DFT results

r2SCAN predicts that an O atom (bonded to 3 In and 1 Ga; 2.93 Å from the defect) at interstitial H (charge +1; as a hydroxyl; nearest metals Ga at 2.3 Å, Ga at 2.3 Å, Zn at 2.5 Å, In at 2.9 Å and In at 3.0 Å) in amorphous InGaZnO4 of low density (5.53 g/cm³) (remark: not checked against measurements; a learned potential made the glass; includes a lasting rearrangement of the glass; without the cell's charged background, about 0.2 eV higher per unit of positive charge; with the core hole its sign may differ) has a ΔEB(O 1s, initial state) with respect to the pristine-film O average of 0.18 eV and a ΔEB(O 1s, initial state) with respect to the same site in the defect-free cell of 0.20 eV.